{"compound": "cubic K3AuO", "space_group": "No. 221", "system": "(001)-plane biaxial strain: -1.5%, cell clamped out of plane", "method": "r2SCAN meta-GGA", "remark": "doubtful", "direction-averaged hole mass m_h (harmonic mean) [m_0]": 1.939}
{"compound": "tetragonal B3N2As", "space_group": "No. 119", "method": "DFT (PBEsol)", "direction-averaged hole mass m_h (harmonic mean) [m_0]": 0.399, "modulus of rigidity (Hill average) [GPa]": 221.1, "Young's modulus (Voigt–Reuss–Hill average) [GPa]": 515.1, "c11 [GPa]": 561.6, "c12 [GPa]": 62.13}
{"compound": "rutile SnO2", "space_group": "P42/mnm", "system": "-1% biaxial strain in the (001) plane", "method": "MS2", "direction-averaged hole mass m_h (harmonic mean) [m_0]": 1.415}
{"compound": "B1 NaI", "method": "DFT-LDA", "direction-averaged hole mass m_h (harmonic mean) [m_0]": 0.709}
{"compound": "B1 SrS", "method": "DFT (PBEsol)", "direction-averaged hole mass m_h (harmonic mean) [m_0]": 0.498, "modulus of rigidity (Hill average) [GPa]": 34.59, "Young's modulus (Voigt–Reuss–Hill average) [GPa]": 85.28, "c11 [GPa]": 122.9, "c12 [GPa]": 18.35}
{"compound": "3C-SiC", "space_group": "F-43m", "system": "+3% biaxial strain in the (110) plane, other dimensions held", "method": "SCAN", "direction-averaged hole mass m_h (harmonic mean) [m_0]": 0.471, "strain energy [meV per atom]": 32.08, "mean biaxial stress (tension positive) [GPa]": 16.12, "lab value": "unstrained SiC (3C, F-43m): hole mass 0.45 m_e"}
{"compound": "rhombohedral Mg2SiGeO6", "space_group": "No. 146", "method": "BLYP+D3(BJ)", "direction-averaged hole mass m_h (harmonic mean) [m_0]": 2.241}
{"compound": "rock salt SrTe", "system": "+1.2% (110) biaxial strain", "method": "WC", "direction-averaged hole mass m_h (harmonic mean) [m_0]": 0.333}